DFT results

## subsurface C interstitial in Si/Ti-terminated C54-TiSi2(131), axes chosen so that a < b < c, 1.4 carbon atoms per square nanometre, most stable site down to 2.15 Å below the surface
r2SCAN+rVV10 on rescaled rev-vdW-DF2 geometries results
remark: the same calculation in rev-vdW-DF2 missed its lab check on pure metals; a host atom moved far off its site
absorption energy (C taken from gaseous CH4 minus 2 H2, negative if exothermic): 2.18 eV
energy relative to C on the surface: 0.34 eV

## atomic boron occupying a subsurface interstice of silicon/titanium-terminated Ti5Si3(0001), most stable subsurface site at depths of 2.15 to 4.3 Å, 2.1 B per nm²
rev-vdW-DF2 results
remark: this method missed its lab check on pure metals
absorption energy (B taken from gaseous BH3 minus 3/2 H2, negative if exothermic): -2.34 eV
energy relative to B on the surface: -1.92 eV

## H at a subsurface interstitial site of Ti(0001), most stable subsurface site at depths of 2.15 to 4.3 Å, 1.9 H per nm²
RPBE on rescaled rev-vdW-DF2 geometries results
remark: magnetic, but relaxed without spin
absorption energy (H taken from gaseous ½ H2, negative if exothermic): -0.33 eV

## subsurface interstitial B under the Al/Rh-terminated RhAl(110) surface, 1.3 B atoms/nm², most stable site 2.15 to 4.3 Å deep
RPBE on rescaled rev-vdW-DF2 geometries results
remark: the same calculation in rev-vdW-DF2 missed its lab check on pure metals
absorption energy (B taken from gaseous BH3 minus 3/2 H2, negative if exothermic): 2.26 eV
energy relative to B on the surface: 2.40 eV